Computed values

With DFT (r2SCAN), we obtain for monoclinic Sn₄CuAu₂Co in P2/m, monoclinic an electronic density of states near the Fermi level (within about 0.4 eV) of 0.454 states/eV per atom.
Calculations on the point defect Hf_Zr (site 1 of 3) in monoclinic TiZr₆C₇ in C2/m, monoclinic (sublattice concentration 1/18) with PET-OMAD-S (machine-learned potential) yield a substitution energy E_sub of -0.15 eV.
Calculations on cubic PtMgAs in F4̄3m, cubic with DFT (PBEsol) yield a bulk elastic modulus of 110 GPa.
With DFT-LDA, we obtain for monoclinic GaCaI₃(110) in C2/m, monoclinic (film thickness 12.9 Å) an ionization potential (IP) of 6.11 eV.
With DFT (r2SCAN), we obtain for monoclinic Pt₂MgSi₂(010) in C2/m, monoclinic (film thickness 10.3 Å) a γ_surf of 2.07 J m-2.
Calculations on Fe substituting for Mn (site 2 of 2) in Mn6GaGe in P-6m2 (1 in 18) with hybrid DFT (HSE06) yield an electronic density of states near the Fermi level (within about 0.4 eV) of 0.395 states/eV per atom, a spin polarisation of the electronic states near the Fermi level of -29.70 %, a net μ_spin per cell of 59.22 Bohr magnetons and a maximum site-projected spin moment of 3.489 Bohr magnetons.
Calculations on the point defect V_In[0] in tetragonal InZn₂Au₂ in I4/mmm, tetragonal (25-atom host supercell) with DFT (r2SCAN) yield a mean outward relaxation of the nearest neighbours around the defect of 0.108 Å and a largest atomic shift in the host crystal of 0.158 Å.
With HISS, we obtain for tetragonal Ru₂TbP₂ in I4/mmm, tetragonal an electronic density of states near the Fermi level (within about 0.2 eV) of 0.252 states/eV per atom, a spin polarisation of the electronic states near the Fermi level of 7.28 % and a maximum site-projected spin moment of 6.053 Bohr magnetons.
Calculations on monoclinic NiCo₃Se₇S in Cm, monoclinic with DFT (r2SCAN) (remark: doubtful: it includes the strain energy of another functional's geometry) yield a Co₃NiSe₈–Co₃NiS₈ mixing energy (C2/m endmembers as reference) of 1.900 meV/atom.
Calculations on tetragonal CuSc₃Mg₂(110) in P4/mmm, tetragonal (film thickness 9.2 Å) with DFT (PBEsol) yield a calculated energy band gap of 0.00 eV.
With DFT (PBEsol), we obtain for monoclinic BiCd₂Sr₄Sb₃ in Cm, monoclinic a ΔE_f of -0.82 eV atom⁻¹.
With r2SCAN+rVV10, we obtain for a sheet of HgGaTeI (remark: doubtful) an electron affinity χ of 3.83 eV.
Calculations on the point defect V_Se[0] in orthorhombic Zn₆S₃Se₂Te in C222, orthorhombic (24-atom host supercell) with hybrid DFT (HSE06) yield a calculated largest E_g near the Fermi energy of 2.361 eV and a calculated highest occupied to lowest unoccupied eigenvalue gap of 2.361 eV.
With r2SCAN+SOC, we obtain for the (100) surface of Cd2Zn3S2Se3 in Imm2 (8.0 Å film) (remark: doubtful: it includes the strain energy of another functional's geometry) a γ_surf of 0.40 J m-2.
Calculations on the point defect Cu_Mn in rhombohedral TiMnSc₂O₆ in R3, rhombohedral (sublattice concentration 1/4) with DFT (PBEsol) yield a net μ_spin per cell of 14 Bohr magnetons and a maximum site-projected spin moment of 3.779 Bohr magnetons.
With DFT (PBEsol), we obtain for monoclinic Ga₂Zn₇Sc₃(100) in C2/m, monoclinic (film thickness 12.7 Å) an electronic density of states near the Fermi level (within about 0.2 eV) of 0.710 states/eV per atom.
Calculations on tetragonal ordered InP₀.₂As₀.₈(001) in I4/mmm, tetragonal (film thickness 14.0 Å) with DFT (r2SCAN) yield a γ_surf of 0.39 J m-2.
With DFT (PBEsol), we obtain for the (010) surface of Au3Sn2 in Fdd2 (7.0 Å film) a work function Φ of 4.51 eV.
With MACE-MPA-0 (machine-learned potential), we obtain for cubic ordered Mn₃Si₀.₇₅Ge₀.₂₅ in Pm3̄m, cubic a mean atomic volume of 11.1 A^3/atom.
Calculations on the point defect Ga_B in hexagonal Rh₆BSn₄ in P6₃/mmc, hexagonal (sublattice concentration 1/4) with DFT (r2SCAN) yield an electronic density of states near the Fermi level (within about 0.4 eV) of 0.289 states/eV per atom.
With BEEF-vdW, we obtain for W substituting for Ti (4-fold site) in Ti8C4N in R-3m (1 in 16) an electronic density of states near the Fermi level (within about 0.4 eV) of 0.477 states/eV per atom.
Calculations on cubic CoSnGe(110) in F4̄3m, cubic (film thickness 6.2 Å) with hybrid DFT (HSE06) yield an electronic density of states near the Fermi level (within about 0.2 eV) of 0.416 states/eV per atom.
With DFT (r2SCAN), we obtain for the point defect V_Au[0] (site 7 of 7) in orthorhombic Au₁₄MnGe in Amm2, orthorhombic (32-atom host supercell) a mean outward relaxation of the nearest neighbours around the defect of -0.072 Å and a largest atomic shift in the host crystal of 0.343 Å.
With hybrid DFT (HSE06), we obtain for trigonal InAg₆Sr₂ in P3̄m1, trigonal a bulk elastic modulus of 49 GPa.
Calculations on tetragonal Ti₂CoSi₂ in P4/mbm, tetragonal with PET-OMat-S (machine-learned potential) yield a Voigt–Reuss–Hill shear modulus of 103.4 GPa, an E_VRH of 256.1 GPa, an elastic modulus C11 of 275.4 GPa, an elastic modulus C12 of 123.3 GPa, an elastic modulus C13 of 108.3 GPa and an elastic modulus C33 of 243.6 GPa.
Calculations on rhombohedral ScInO₃ in R3m, rhombohedral with DFT (PBEsol) yield a ΔE_f of -2.58 eV atom⁻¹.
Calculations on the point defect B_C in TlHf₂C MAX phase (sublattice concentration 1/8) with mBEEF yield an electronic density of states near the Fermi level (within about 0.4 eV) of 0.293 states/eV per atom.
Calculations on the (110) surface of IrRhZnGa in F-43m (6.3 Å film) with DFT (r2SCAN) yield an electronic density of states near the Fermi level (within about 0.2 eV) of 0.502 states/eV per atom.
With PET-MAD-S 1.6 (machine-learned potential), we obtain for the point defect v_V[0] (site 2 of 3) in trigonal Mo₂V₃ZrN₆ in P3m1, trigonal (48-atom cell, μ_i = μ_i(pure element)) an E_f of 2.74 eV.
Calculations on monoclinic Pt₃Ge₂Si₂ in C2/m, monoclinic with DFT (r2SCAN) yield an electronic density of states near the Fermi level (within about 0.2 eV) of 0.266 states/eV per atom.
With DFT (r2SCAN), we obtain for the point defect V_Pt[0] (site 4 of 4) in tetragonal SnPt₉Mn₂ in P4/mmm, tetragonal (24-atom host supercell) an electronic density of states near the Fermi level (within about 0.4 eV) of 0.634 states/eV per atom, a spin polarisation of the electronic states near the Fermi level of 15.97 %, a net μ_spin per cell of 18.44 Bohr magnetons and a maximum site-projected spin moment of 4.198 Bohr magnetons.
Calculations on the point defect Mn_Pd (site 2 of 4) in tetragonal Ni₂Pd₉Te in P4/mmm, tetragonal (sublattice concentration 1/18) with r2SCAN+rVV10 (remark: doubtful: the cells may be in different spin or electronic states, so their differences needn't come from the stated change) yield an electronic density of states near the Fermi level (within about 0.4 eV) of 0.840 states/eV per atom, a spin polarisation of the electronic states near the Fermi level of -31.86 %, a net μ_spin per cell of 11.97 Bohr magnetons and a maximum site-projected spin moment of 4.199 Bohr magnetons.